Calculated properties

* VCrCa2O7 (20-1) in Cm, no. 8, top layer O, then 2 O, from the bulk band edges: HSE06 IP 6.88 eV